Task: estimate the HSE06 result for melilite-type Eu2MgSi2O7.
Answer: calculated band gap 2.24 eV